DFT results

Crystal, Symmetry, Method, K0 [GPa]
Lu11Sn10, I4/mmm, DFT (r2SCAN), 72